First-principles data

formula; space group; method; result
Sc2VAuN; P4/mmm; r2SCAN; "unscreened plasma frequency 2.31 eV; rms band velocity at the Fermi level 2.70 ×10⁵ m/s; product of resistivity and mean free path 28.5 ×10⁻¹⁶ Ω m²; minimum plasma energy ħω_p 1.97 eV; largest intraband plasma frequency 2.87 eV; ρ_0λ along the best axis 19.9 ×10⁻¹⁶ Ω m²"
Zr9Ni2P4; P4/mbm; r2SCAN; "unscreened plasma frequency 2.15 eV; rms band velocity at the Fermi level 1.82 ×10⁵ m/s; product of resistivity and mean free path 21.1 ×10⁻¹⁶ Ω m²; minimum plasma energy ħω_p 1.80 eV; largest intraband plasma frequency 2.73 eV; ρ_0λ along the best axis 13.6 ×10⁻¹⁶ Ω m²"
La3Pt3In8; C2/m; r2SCAN; "unscreened plasma frequency 2.66 eV; rms band velocity at the Fermi level 4.00 ×10⁵ m/s; product of resistivity and mean free path 30.5 ×10⁻¹⁶ Ω m²; minimum plasma energy ħω_p 1.91 eV; largest intraband plasma frequency 3.61 eV; ρ_0λ along the best axis 16.6 ×10⁻¹⁶ Ω m²"
Sc4Ir2Cu; R-3m; r2SCAN; "unscreened plasma frequency 4.11 eV; rms band velocity at the Fermi level 4.44 ×10⁵ m/s; product of resistivity and mean free path 13.4 ×10⁻¹⁶ Ω m²; minimum plasma energy ħω_p 3.92 eV; largest intraband plasma frequency 4.20 eV; ρ_0λ along the best axis 12.8 ×10⁻¹⁶ Ω m²"
SrGe2; P-3m1; r2SCAN; "unscreened plasma frequency 1.61 eV; rms band velocity at the Fermi level 5.20 ×10⁵ m/s; product of resistivity and mean free path 109 ×10⁻¹⁶ Ω m²; minimum plasma energy ħω_p 1.06 eV; largest intraband plasma frequency 1.83 eV; ρ_0λ along the best axis 85.5 ×10⁻¹⁶ Ω m²"
Ba4PdIn; P21/m; r2SCAN; "unscreened plasma frequency 1.87 eV; rms band velocity at the Fermi level 2.43 ×10⁵ m/s; product of resistivity and mean free path 36.8 ×10⁻¹⁶ Ω m²; minimum plasma energy ħω_p 1.67 eV; largest intraband plasma frequency 2.07 eV; ρ_0λ along the best axis 29.7 ×10⁻¹⁶ Ω m²"
TiNb2C3; C2/m; r2SCAN; "unscreened plasma frequency 5.67 eV; rms band velocity at the Fermi level 6.47 ×10⁵ m/s; product of resistivity and mean free path 10.3 ×10⁻¹⁶ Ω m²; minimum plasma energy ħω_p 5.30 eV; largest intraband plasma frequency 6.06 eV; ρ_0λ along the best axis 9.11 ×10⁻¹⁶ Ω m²"
Ba2NpRuO6; Fm-3m; r2SCAN+U; "unscreened plasma frequency 1.47 eV; rms band velocity at the Fermi level 2.37 ×10⁵ m/s; product of resistivity and mean free path 58.9 ×10⁻¹⁶ Ω m²; spin polarization P of the electric current 100 %"
CaSc5Bi6; C2/m; r2SCAN+rVV10; "unscreened plasma frequency 2.86 eV; rms band velocity at the Fermi level 6.70 ×10⁵ m/s; product of resistivity and mean free path 42.0 ×10⁻¹⁶ Ω m²; minimum plasma energy ħω_p 2.85 eV; largest intraband plasma frequency 2.89 eV; ρ_0λ along the best axis 41.6 ×10⁻¹⁶ Ω m²"
LaTiTeO6; P312; r2SCAN; "unscreened plasma frequency 0.42 eV; rms band velocity at the Fermi level 0.82 ×10⁵ m/s; product of resistivity and mean free path 309 ×10⁻¹⁶ Ω m²; minimum plasma energy ħω_p 0.22 eV; largest intraband plasma frequency 0.49 eV; ρ_0λ along the best axis 251 ×10⁻¹⁶ Ω m²"
RbHg3F9; P6/mmm; r2SCAN; "unscreened plasma frequency 2.85 eV; rms band velocity at the Fermi level 4.43 ×10⁵ m/s; product of resistivity and mean free path 27.4 ×10⁻¹⁶ Ω m²; minimum plasma energy ħω_p 2.44 eV; largest intraband plasma frequency 3.53 eV; ρ_0λ along the best axis 19.1 ×10⁻¹⁶ Ω m²"
SrLaRh4; F-43m; r2SCAN; "unscreened plasma frequency 4.24 eV; rms band velocity at the Fermi level 4.35 ×10⁵ m/s; product of resistivity and mean free path 12.9 ×10⁻¹⁶ Ω m²"